crystal & symmetry & case & functional & remark & result \\
\hline
intermetallic Ca$_2$IrSn$_8$ & #123 & yttrium at the calcium position ($\mathrm{Y_{Ca}}$), 1 in 8 & DFT (LDA) & doubtful: it includes the strain energy of another functional's geometry & substitution energy E$_{sub}$ -0.09 eV \\
gallium antimonide GaSb & #166 & neutral gallium-on-antimony antisite ($\mathrm{Ga_{Sb}}$), 28-atom cell, Ga-rich & DFT-PBEsol & - & defect formation energy 0.72 eV \\
tungsten molybdenum sulfide WMo$_3$S$_8$ & #187 & - & HSE06+D3(BJ) & - & calculated max. energy gap near E$_F$ 1.393 eV; calculated energy separation between the highest filled and lowest empty states 1.393 eV \\
Cu5Ge & Cmmm & - & DFT-PBEsol & - & formation energy from the elements -0.02 eV/atom \\
Ga2Al3As4Sb & Imm2 & (010) surface, 6.1 Å film & PET-MAD-S 1.6 (machine-learned potential) & - & surface energy γ 0.77 J/m² \\
lanthanum bismuth telluride La$_4$Bi$_3$Te & #139 & - & rVV10 & - & electronic density of states near the Fermi level (within about 0.4 eV) 0.381 states/eV per atom \\
K2CoV2O7 & P-421m & - & DFT-PBEsol & - & maximum local spin moment 2.356 μB \\
C15 YbFe$_2$ & #227 & - & MVS & 4f moments left out & electronic density of states near the Fermi level (within about 0.4 eV) 1.065 states/eV per atom; spin polarization P close to the Fermi level -68.56 %; maximum local spin moment 2.470 μB \\